Calculated properties

- KLaSSe (No. 160): GAM mean electronic dielectric constant ε$_∞$ 4.883, polarization-averaged long-wavelength refractive index 2.210, optical birefringence (extraordinary minus ordinary) -0.341
- CsSrTeF (No. 129): DFT (PBEsol) (remark: doubtful) mean electronic dielectric constant ε$_∞$ 5.172, polarization-averaged long-wavelength refractive index 2.274
- MgAl$_2$Se$_3$S (No. 8): DFT (PBEsol) mean electronic dielectric constant ε$_∞$ 5.480, polarization-averaged long-wavelength refractive index 2.341
- NaAg$_3$ZrSe$_2$S$_2$ (No. 35): GAM mean electronic dielectric constant ε$_∞$ 4.730, polarization-averaged long-wavelength refractive index 2.175
- RaCaScSbO6 (F-43m): DFT (PBEsol) mean electronic dielectric constant ε$_∞$ 4.465, polarization-averaged long-wavelength refractive index 2.113, optical birefringence (extraordinary minus ordinary) 0.000
- Ca1 O6 Pb1 Sr1 Zr1 (R3, #146): DFT (PBEsol) mean electronic dielectric constant ε$_∞$ 5.066, polarization-averaged long-wavelength refractive index 2.251, optical birefringence (extraordinary minus ordinary) -0.050
- HgP$_2$ (mercury phosphide) (No. 33): GAM mean electronic dielectric constant ε$_∞$ 11.26, polarization-averaged long-wavelength refractive index 3.355
- MgGaAlSe$_2$S$_2$ (No. 5): DFT (PBEsol) mean electronic dielectric constant ε$_∞$ 5.688, polarization-averaged long-wavelength refractive index 2.385
- K2TlVSe4 (I-42m): DFT (PBEsol) (remark: doubtful) mean electronic dielectric constant ε$_∞$ 6.845, polarization-averaged long-wavelength refractive index 2.616
- YInGa4N6 (Cm): DFT (PBEsol) mean electronic dielectric constant ε$_∞$ 6.502, polarization-averaged long-wavelength refractive index 2.550
- Ga$_3$AlB$_3$N$_7$ (No. 160): EV93 mean electronic dielectric constant ε$_∞$ 5.174, polarization-averaged long-wavelength refractive index 2.275
- anti-K2NiF4-type K$_4$OBr$_2$: DFT (PBEsol) (remark: doubtful) mean electronic dielectric constant ε$_∞$ 2.782, polarization-averaged long-wavelength refractive index 1.668
- In2Al2Se3Te (Pm): AK13 mean electronic dielectric constant ε$_∞$ 5.873, polarization-averaged long-wavelength refractive index 2.424
- W$_3$SeO$_{12}$ (No. 148): EV93 mean electronic dielectric constant ε$_∞$ 7.229, polarization-averaged long-wavelength refractive index 2.689, optical birefringence (extraordinary minus ordinary) 0.057
- Th$_4$PNAs$_2$O$_2$ (No. 6): DFT (PBEsol) (remark: doubtful) mean electronic dielectric constant ε$_∞$ 11.93, polarization-averaged long-wavelength refractive index 3.454
- Sn2SeSO10 (C2): DFT (PBEsol) mean electronic dielectric constant ε$_∞$ 3.374, polarization-averaged long-wavelength refractive index 1.837
- BaSr$_2$TeS$_2$ (No. 9): DFT (PBEsol) mean electronic dielectric constant ε$_∞$ 5.427, polarization-averaged long-wavelength refractive index 2.330
- Cs2CaZn2Se2S2 (C2/m): DFT (PBEsol) mean electronic dielectric constant ε$_∞$ 5.072, polarization-averaged long-wavelength refractive index 2.252
- Zn3CdO8 (R-3): DFT (PBEsol) mean electronic dielectric constant ε$_∞$ 4.339, polarization-averaged long-wavelength refractive index 2.083
- ordered Zn$_{0.5}$Cd$_{0.5}$SiAs$_2$ (No. 82): DFT (PBEsol) (remark: doubtful) mean electronic dielectric constant ε$_∞$ 13.73, polarization-averaged long-wavelength refractive index 3.705
- Rb$_4$CdP$_2$ (rubidium cadmium phosphide) (No. 166): DFT (PBEsol) (remark: doubtful) mean electronic dielectric constant ε$_∞$ 5.038, polarization-averaged long-wavelength refractive index 2.245
- AgAlSTe (I212121): DFT (PBEsol) (remark: doubtful) mean electronic dielectric constant ε$_∞$ 7.710, polarization-averaged long-wavelength refractive index 2.777
- half-Heusler ZrPdGe: DFT-LDA (remark: doubtful) mean electronic dielectric constant ε$_∞$ 19.58, polarization-averaged long-wavelength refractive index 4.424
- Rb3RhCl2F4 (C2/m): DFT (PBEsol) mean electronic dielectric constant ε$_∞$ 2.397, polarization-averaged long-wavelength refractive index 1.548